When the Hf–Sn complex (Hf$_{\mathrm{Si}}$–Sn$_{\mathrm{Si}}$) in α-quartz silicon dioxide (charge +1, spin 1/2, about C1 symmetry, nucleus: Si with 4 O at 1.61 to 1.62 Å, 4.74 Å from the atom with the most spin) is calculated with PBEsol on HSE06 geometries, the net spin on the atom (in its Voronoi cell) is 0.000 electrons.

We ran r²SCAN on HSE06 geometries on the Mg–vacancy complex (Mg$_{\mathrm{Ti}}$–V$_{\mathrm{O}}$) in rutile titania in #136 (charge -1, spin 1/2, about C1 symmetry, nucleus: O with 2 Ti at 1.83 to 1.97 Å and 1 Mg at 1.97 Å, 1.97 Å from the atom with the most spin) and found that its net spin on the atom (in its Voronoi cell) is -0.007 electrons.